First-principles data

According to HSE06@PBE, perovskite SrBiO₃ (+4.5% biaxial strain in the (001) plane) has a theoretical band-gap energy of 1.0 eV.
At the DFT (PBEsol) level, LiBrF₆ (R3̄, rhombohedral) (remark: doubtful) shows a CBM effective mass of 7.23 m_e.
At the PBE+U level, Pt₃VO₄F₃ (R3, rhombohedral) shows a lattice parameter along the a axis of 10.96 Å and a c-axis length of 5.314 Å.
According to DFT (PBE), SnBi (Cmce) (-2.25% uniaxial strain along [010], other dimensions held) has an average DOS within approximately ±0.2 eV of the Fermi level of 0.536 states/eV per atom, an E_strain of 4.523 meV atom⁻¹ and a uniaxial stress (tension positive) of -2.185 GPa.
At the DFT (PBEsol) level, cubic Pb₂ScNbO₆ (Fm3̄m, cubic) shows a mean atomic volume of 13 A^3/atom.
At the PET-OMat-S (machine-learned potential) level, InGa₂As₂Sb (Imm2, orthorhombic) shows a lowest optical phonon frequency at Γ (imaginary shown as negative) of 49.16 cm^-1.
According to HSE06+D3(BJ)-ATM, Cu₂CdSnTe₂S₂ (Fmm2, orthorhombic) has a theoretical direct gap E_g,dir of 0.512 eV.
Experimentally, Ge3N4 (phase not stated) has a formation enthalpy of -65.3 kJ/mol (298 K). According to DFT-LDA, γ-Ge3N4 (Fd-3m) (remark: doubtful: it includes the strain energy of another functional's geometry) has a formation energy from the elements of -0.4 eV/atom.